First-principles data

Task: estimate the GGA-PBEsol result for tetragonal Sr₃CaS₄ (P4/mmm).
Answer: volume 25.6 Å³/atom

Q: What does r²SCAN give for a thin film exposing the (100) face of ScPd₂Cu (~10 Å thick ({110} of the parent tetragonal lattice), outermost Cu replaced by Ag)?
A: The theoretical band gap is 0.00 eV.

Q: What does OFR2 give for cubic Ti₂C?
A: The density of states within about 0.4 eV of the Fermi level is 0.537 states/eV per atom.

Q: What does GGA-PBEsol give for the (110) tetragonal ErAu₄ surface (I4/m) (slab thickness = 4.7 Å)?
A: The density of states within about 0.2 eV of the Fermi level is 1.583 states/eV per atom, the spin polarisation near the Fermi level is -82.68 % and the largest spin moment on one atom is 2.530 μB.

Q: What does HSE give for the (10-10) hexagonal NiSn₃ surface (P6₃/m) (slab thickness = 12.2 Å)?
A: The density of states within about 0.2 eV of the Fermi level is 0.335 states/eV per atom.

Q: What does r²SCAN give for Pb replacing Sb in tetragonal TiNb₂Sb (P4₂/mmc) (sublattice concentration 1/8)?
A: The substitution energy is 1.41 eV.

Task: estimate the r²SCAN result for Sn replacing S (site 8 of 8) in trigonal ZnS (P3m1) (Sn doping level: 4.17%).
Answer: lattice constant a 3.818 Å, lattice constant c 25.29 Å, mean distance from the doped site to its 4 nearest neighbours 2.600 Å and change in volume per atom 1.932 %

Q: What does r²SCAN give for Hf substituting for Lu in LuCuO2 (R-3m) (1 in 7) (remark: doubtful)?
A: The substitution energy is 2.03 eV.

Task: estimate the GGA-PBEsol result for the (010) orthorhombic Y₃Pt₂PdIn₂Sn surface (Amm2) (slab thickness = 19.9 Å).
Answer: work function 3.59 eV

Task: estimate the HSE06+SOC result for As replacing N in rhombohedral Ba₂AuN (R-3m) (sublattice concentration 1/13).
Answer: theoretical widest gap near the Fermi level 1.253 eV and theoretical gap between filled and empty levels 1.253 eV

Task: estimate the r²SCAN result for LaYAlGa (I-4m2).
Answer: density 5.359 g/cm³, mean distance to the nearest neighbour 3.196 Å, mean distance from Al to its 8 nearest neighbours 3.196 Å and mean distance from Ga to its 8 nearest neighbours 3.196 Å

Task: estimate the HSE result for the (11-20) rhombohedral CaMgAu₄In₂ surface (R-3m) (slab thickness = 4.8 Å) (remark: doubtful: it includes the strain energy of another functional's geometry).
Answer: surface energy 0.71 J/m2

Q: What does SevenNet-l3i5 (machine-learned potential) give for monoclinic Zr₂CoRuSi₂ (C2/m)?
A: The energy of mixing from ZrCoSi and ZrRuSi in the Cmcm structure is -28.71 meV/atom.

Task: estimate the OFR2 result for a thin film exposing the (0001) face of Pt₂In₃ (ca. 11 Å thick, outermost indium exchanged for tin).
Answer: density of states within about 0.2 eV of the Fermi level 0.506 states/eV per atom

Q: What does HSE12s give for the (100) surface of Fe2TlSe2 (I4/mmm) (7.2 Å film)?
A: The net moment is 1.40 μB/atom.

Q: What does MS2 give for Ti5Mo3Al4N4 (P3m1)?
A: The density of states within about 0.4 eV of the Fermi level is 0.534 states/eV per atom.